Simulation summary

DFT-r2SCAN run on cubic In2O3, Zn at the In position, indium site having 6 oxygen neighbours, mean distance 2.19 Å, excess of spin-up over spin-down worth 2 μB at charge +1 and 1 μB at charge 0 (remark: the same atoms are lower as another defect; from an extrapolated curve; such barriers missed their lab check, and real ones can be far lower) finished: classical e⁻ capture barrier (CCD curve crossing, q_initial = +1) = 0.95 eV, Marcus activation energy for electron capture by the defect in charge state +1 = 1.29 eV
DFT-r2SCAN run on m-HfO2, complex formed by W at the Hf position and a H interstitial defect, μ_tot(q = 0) = 1 μB, μ_tot(q = -1) = 2 μB (remark: the host also self-traps holes; from an extrapolated curve; such barriers missed their lab check, and real ones can be far lower) finished: classical hole capture barrier at charge -1 from the configuration coordinate diagram = 2.07 eV, Marcus hole-capture barrier, q = -1 = 1.65 eV
DFT-HSE06 run on Mg1 O1, C at the O position, μ_tot(q = +5) = 1 μB, μ_tot(q = +4) = 0 μB (remark: it has rearranged away from the named sites; one charge is never the lowest (negative U); an unsure charge correction; such barriers missed their lab check, and real ones can be far lower) finished: classical hole capture barrier at charge +4 from the configuration coordinate diagram = 0.42 eV, Marcus hole-capture barrier, q = +4 = 0.41 eV
DFT-HSE06 run on Al1 N1, P at the N position, μ_tot(q = +3) = 1 μB, μ_tot(q = +2) = 0 μB (remark: the same atoms are lower as another defect; such barriers missed their lab check, and real ones can be far lower) finished: classical hole capture barrier at charge +2 from the configuration coordinate diagram = 0.09 eV, Marcus hole-capture barrier, q = +2 = 0.09 eV
DFT-r2SCAN run on Ga1 N1, complex formed by As at the N position and B at the Ga position, μ_tot(q = +2) = 0 μB, μ_tot(q = +1) = 1 μB (remark: one charge would lose its carrier to a band; such barriers missed their lab check, and real ones can be far lower) finished: classical hole capture barrier at charge +1 from the configuration coordinate diagram = 0.33 eV
DD-r2SCAN run on alpha-Al2O3, complex formed by Ge at the Al position and an O-site vacancy, μ_tot(q = -2) = 1 μB, μ_tot(q = -3) = 0 μB (remark: the same atoms are lower as another defect; a lower electronic state was found; such barriers missed their lab check, and real ones can be far lower) finished: classical e⁻ capture barrier (CCD curve crossing, q_initial = -2) = 0.04 eV, Marcus activation energy for electron capture by the defect in charge state -2 = 0.05 eV
DFT-r2SCAN run on beta-Ga2O3 (C2/m), complex formed by Al at the Ga position and an O-site vacancy, with the Ga site 6-coordinated by O (⟨d⟩ = 2.00 Å) and the O site 4-coordinated by Ga (⟨d⟩ = 2.01 Å), net spin moment 0 μ_B at q = +2, 1 μ_B at q = +1, q = +1 metastable (remark: one charge is never the lowest (negative U); it has rearranged away from the named sites; the pair isn't bound at some charges; from an extrapolated curve; such barriers missed their lab check, and real ones can be far lower) finished: classical e⁻ capture barrier (CCD curve crossing, q_initial = +2) = 0.13 eV, Marcus activation energy for electron capture by the defect in charge state +2 = 0.15 eV
DFT-r2SCAN run on As1 Ga1, Rh interstitial defect, μ_tot(q = +1) = 2 μB, μ_tot(q = 0) = 1 μB (remark: from an extrapolated curve; such barriers missed their lab check, and real ones can be far lower) finished: classical hole capture barrier at charge 0 from the configuration coordinate diagram = 0.18 eV